Compound; Symmetry; Case; Functional; Remark; Result
ordered CuIn0.5Ga0.5S2; I-42m; calculated at 600 K; r²SCAN; -; "phonon frequency at 50% of cumulative κ_lat (grain size 100 nm) 46 cm-1; phonon frequency at 90% of cumulative κ_lat (grain size 100 nm) 92 cm-1"
hexagonal ZrO; -; -; r2SCAN+SOC; The undoped crystal's own electrons and holes change the coefficient by 10 μV/K or more up to 10²⁰ per cm³ at 300 K, up to 10²¹ at 600 K and up to 10²¹ at 900 K, and the second set's often at heavier doping and lower temperature too. Those values hang on the overlap, and on giving electrons and holes the same relaxation time. r2SCAN can close a real gap. HSE06 gives these bands no gap; "Seebeck coefficient Sa of the undoped material at 300 K -14 uV/K; Seebeck coefficient Sa of the undoped material at 600 K -28 uV/K; Seebeck coefficient Sa of the undoped material at 900 K -38 uV/K; Seebeck coefficient Sc of the undoped material at 300 K 84 uV/K; Seebeck coefficient Sc of the undoped material at 600 K 109 uV/K; Seebeck coefficient Sc of the undoped material at 900 K 109 uV/K"
CaInMo2O8; I-4; -; r2SCAN+U and HSE06; -; largest ωLO among the polar modes 864 cm-1
Ti2VO3(PO4); P1; -; r2SCAN+U and HSE06; signs depend on the cell's orientation; "piezoelectric polarisation per unit strain, e11 0.07 C/m2; piezoelectric polarisation per unit strain, e12 -0.16 C/m2; piezoelectric polarisation per unit strain, e13 0.08 C/m2; piezoelectric polarisation per unit strain, e14 -0.23 C/m2; piezoelectric polarisation per unit strain, e15 0.41 C/m2; piezoelectric polarisation per unit strain, e16 0.34 C/m2"
PtP2S6; C2; -; r2SCAN+rVV10; -; "upper limit of the phonon spectrum 601 cm-1; highest zone-center longitudinal optical phonon frequency 601 cm-1; phonon band center 283 cm-1; Debye temperature from the first moment of the phonon density of states 542 K; largest phonon band gap 99 cm-1; zero-point energy 52.5 meV atom⁻¹"
Ag3SbSe2S2; C2; -; r2SCAN+rVV10; without LO-TO splitting; ω_max(Γ) 340 cm-1
Fe2AlB2 MAB phase; -; -; GGA-PBEsol; -; "ωp for majority-spin electrons 3.5 eV; majority-spin DOS at EF 0.23 per eV per atom; λep for majority-spin carriers 0.43; electron–phonon transport coupling constant λtr for majority-spin carriers 0.46; spin-resolved plasma frequency (minority channel) 1.7 eV; density of states at the Fermi energy in the minority spin channel 0.32 per eV per atom"
GaCrF6; R-3; calculated at 600 K; r2SCAN+U; -; "phonon frequency at 50% of cumulative κ_lat (grain size 100 nm) 94 cm-1; phonon frequency at 90% of cumulative κ_lat (grain size 100 nm) 272 cm-1"